First-principles data

## V2N in #162, vacancy-mediated Ir diffusion, on V's site, paired with a vacancy of V
PBEsol on r2SCAN geometries results
remark: not checked against measurements
Eb(solute–vacancy), with Eb > 0 for attraction: 0.51 eV

## NbN in #187, vacancy-mediated Re diffusion, on Nb's site, paired with a vacancy of Nb
r2SCAN results
remark: not checked against measurements
Eb(solute–vacancy), with Eb > 0 for attraction: 0.16 eV

## WC in #187, vacancy-mediated Ir diffusion, on W's site, paired with a vacancy of W
optB86b-vdW on r2SCAN geometries results
remark: not checked against measurements
Eb(solute–vacancy), with Eb > 0 for attraction: 0.66 eV

## V2AlC in P63/mmc, La migration by the vacancy mechanism, on Al's site, paired with a vacancy of Al
r2SCAN results
remark: not checked against measurements; may not be converged with the cell's size
Eb(solute–vacancy), with Eb > 0 for attraction: 1.57 eV